Computed values

Calculations on MgPd₅Ag₄(101) surface in No. 123 (film 12.3 angstroms in thickness) with HISS yield a density of states within about 0.2 eV of the Fermi level of 0.167 states/eV per atom.